Simulation summary

bare (110)-oriented molybdenum surface, surface Mo atom (bonded to 10 Mo, and to O and C of the adsorbate; 0.1 Å above the adsorbate-free surface's top heavy atom; one of 3 alike) beside reacted tricarbonyl(2,3-dimethylbutadiene)ruthenium (split into C8H10O2Ru (on Mo) and CO (on Mo)), surface coverage 0.89 nm⁻² / r2SCAN ΔSCF on r2SCAN+rVV10 geometries (remark: its lab check passed, but had no case like this; other products may be lower) / Mo 3d5/2 binding energy (referenced to the Fermi level, calibrated to one measured line): 228.02 eV / EB(Mo 3d5/2) − EB(substrate Mo 3d5/2): 0.13 eV / initial-state term of ΔEB(Mo 3d5/2) relative to the substrate line: 0.24 eV / final-state contribution to the Mo 3d5/2 core-level shift relative to the substrate peak: -0.11 eV